When CdCs2AsH (010) (space group P21/m) (film thickness 4.5 Å) is calculated with LDA (remark: doubtful: it includes the strain energy of another functional's geometry), the E_surf is 0.31 J/m2.
We ran r2SCAN+SOC on the (10-10) face of Be-Ru compound Be2Ru (space group P63/mmc) (film thickness 3.7 Å) (remark: doubtful: it includes the strain energy of another functional's geometry) and found that its E_surf is 3.08 J/m2.
We ran MACE-MPA-0+D3(BJ) (machine-learned potential) on beta-ZrBaF6 (110) (film thickness 15.8 Å) and found that its E_surf is 0.51 J/m2.
When the (001) surface of Mg5YAg6 (space group P2/m) (21.3 Å film) is calculated with r²SCAN, the E_surf is 0.92 J/m2.
When the (010) face of Ta-Mo compound Ta3Mo (space group Immm) (film thickness 6.9 Å) is calculated with r²SCAN, the E_surf is 2.78 J/m2.
When the (001) surface of TiRuO4 (space group P21/c) (7.3 Å film) is calculated with MACE-MPA-0 (machine-learned potential), the E_surf is 1.11 J/m2.
When anatase TiO2 (110) (space group I41/amd) (film thickness 6.7 Å) is calculated with Buckingham (force field), the E_surf is 2.22 J/m2. When TiO2 (anatase, I41/amd) is measured, the mean surface energy is 0.7 J/m².
We ran PET-OMat-S (machine-learned potential) on the (100) face of barium rhodium boride (BaRhB) (space group P4/nmm) (film thickness 9.7 Å) and found that its E_surf is 0.72 J/m2.